DFT results

Calculations on tetragonal francium potassium niobium oxide (FrK₂NbO₄) in I4̄2m, no. 121 with mBEEF (remark: doubtful) yield a harmonic average of the effective mass of holes over crystal directions of 3.356 m₀.